Computed values

Formula & Space group & Method & Calculated energy gap [eV] & lab value \\
\hline
wurtzite AlSb & P63mc & hybrid DFT (HSE06) & 1.60 & AlSb (F-43m): band gap = 1.63 eV (300 K) \\
GePS & Pnma & hybrid DFT (HSE06) & 1.60 & - \\
La$_{2}$O$_{2}$Te$_{5}$ & Cmcm, No. 63 & rev-vdW-DF2 & 0.00 & - \\
I-copper tungsten selenide & - & TASK & 1.67 & - \\